* Ti at the Σ5 (310)[001] symmetric tilt grain boundary in fcc Al, substituting for Al, 0.99 solute atoms per nm²: r²SCAN + Landauer transport (remark: this method missed its lab check on pure metals' clean boundaries; the solute hardly binds there; the solute's site lies off the boundary plane; may not be converged) specific resistance added to the clean boundary's 0.122 fΩ m², specific resistance 0.468 fΩ m², mean electron reflection probability 40.2 %, Landauer conductance per area 0.8588 ×10¹⁵ S/m²
* reaction Ru(dmpd)2* → Ru(dmpd)* + dmpd* on Ru(0001), dmpd: 2,4-dimethylpentadienyl: optB88-vdW//rev-vdW-DF2 (remark: the same calculation in rev-vdW-DF2 missed its lab check; the saddle is mainly another motion than the bond's breaking; further bonds break past the saddle) activation barrier from the adsorbed reactant 0.97 eV, energy of the transition state relative to the gas-phase reactant -0.14 eV
* a-HfO2 (6.7 OH/nm²), Cl atom (in ClMoO2; bonded to Mo; accepting an H bond from O) of the adsorbed product of the step O-H* + MoO2Cl2 → O-MoO2Cl* + HCl, coverage 0.84 per nm²: r²SCAN+rVV10 (remark: one small patch, and a learned potential made the glass; the product may have lower forms) bond length Cl-Mo 2.45 Å, hydrogen-bond length from H to its acceptor (accepted from O) 2.28 Å, height above the adsorbate-free surface's top heavy atom 0.5 Å
* gas-phase reaction Hf(CH3O)3Cp + cyclo[NHSiH2NHSiH2] → Hf(cyclo[NSiH2NHSiH2])(CH3O)2Cp + CH3OH, second reactant: a molecular model of a silazane ring of two Si; surface modeled: silicon nitride: PBE0-D3(BJ)//ωB97X-D3(BJ) (remark: not checked against measurements; a structure keeps a stray imaginary mode) reaction enthalpy at 298 K 31.1 kJ/mol
* Sb substituting for the Si atom at a dangling-bond site (three C back bonds) near the interface between SiO2 and the polar faces of 4H-SiC, 0.8 Å into the 4H-SiC from interface 1, the Si face, (0001), of 4H-SiC against SiO2: HSE06 hybrid DFT (remark: one site in one model; one charge is only metastable; this method missed its lab check) transition level above valence band of 4H-SiC (+2/+1) -0.41 eV
* Mo(C2H4)F4 on the (110) surface of molybdenum: rev-vdW-DF2 (remark: this method missed its lab check; some starts fell apart, so it may be short-lived) formation energy (against Mo(s), CH4(g), HF(g) and H2(g)) -2.92 eV
* gas-phase dissociative ionization e⁻ + Co(CO)2(NO)(NCMe) → Co(CO)2(NCMe) + NO⁺ + 2 e⁻, NCMe: acetonitrile: r²SCAN-D4//ωB97X-D3(BJ) (remark: not checked against measurements) thermochemical threshold energy at 0 K 12.00 eV
* gas-phase reaction RuO4 + Si(NH2)(OSiH3)3 → RuO3(NHSi(OSiH3)3)(OH), second reactant: a molecular model of an amino group on oxide; surface modeled: silicon oxynitride: PBE0-D3(BJ)//ωB97X-D3(BJ) (remark: not checked against measurements; spin-contaminated; part of the path wasn't followed, so the barrier may be higher) activation enthalpy at 298 K (from separated reactants, singlet path) 115.8 kJ/mol